Q: What does r2SCAN give for an O atom (bonded to 1 Ga and 2 Zn; 3.82 Å from the defect) at interstitial H (charge -1; as a hydroxyl; nearest metals Ga at 2.5 Å, Zn at 2.6 Å, Zn at 2.7 Å, Ga at 2.7 Å and Ga at 3.6 Å) in amorphous Ga-Zn oxide (Ga:Zn = 1:1) (remark: such values missed their lab check; a learned potential made the glass; metals trap two of the electrons; includes a lasting rearrangement of the glass; the sign means little, as η is near 1)?
A: The quadrupole coupling C_Q of ¹⁷O is 3.75 MHz and the field-gradient asymmetry η is 0.95.

Q: What does r2SCAN give for amorphous indium germanium oxide (In:Ge = 5:1 in atomic ratio) with interstitial hydrogen (charge state q = +1, hydroxyl with r(O–In) = 2.15, 2.22, 2.47 Å and r(H···O) = 1.84 Å to the next O) (remark: a learned potential made the glass; this method's wavenumbers just missed their lab check)?
A: The harmonic O-H stretch wavenumber is 3270 cm-1, the O-H bond length is 0.989 Å and the Bader charge of H is 0.60 e.

Q: What does LDA give for polar Pca2₁ Hf0.5Zr0.5O2 containing Y on 12.5% of cation sites together with compensating O-site vacancies on 3.12% of O sites (film constrained in plane to the (111) net of the polar phase, biaxially strained by -2%, own lowest-energy orientation, alloy modeled by one Hf14Zr14Y4O62 SQS) (remark: not checked against measurements)?
A: The energy relative to the polar Pca21 film is -0.4 meV per formula unit.

Task: estimate the harmonic transition-state theory on RPBE//rev-vdW-DF2 result for the reaction Ru(C6H6)(tmm)* → Ru(tmm)* + C6H6* on Ru(0001) precovered with 3.1 tmm per nm² (1.59 nm² cell, tmm: trimethylenemethane) (remark: no saddle, and the path may rise further; may be too fast, as any rise to the separated fragments isn't counted; the reactant is unbound in this method, so this means little).
Answer: log10 of the forward rate constant in s⁻¹ (200 °C) -53.1, log10 of the forward rate constant in s⁻¹ (300 °C) -41.9 and log10 of the forward rate constant in s⁻¹ (400 °C) -34.0